lithium rhenium oxide LiReO4 (I-4, #82) by mBEEF (remark: doubtful) => hole effective mass (harmonic mean over directions) 3.768 m0